Calculated properties

Crystal  Symmetry  Case  Theory  Mean distance from the Br site to its 2 nearest neighbours [Å]
cubic Rb2AuInBr6  Fm-3m, #225  lattice fixed to that of Rb2AuInI6  PBE  2.980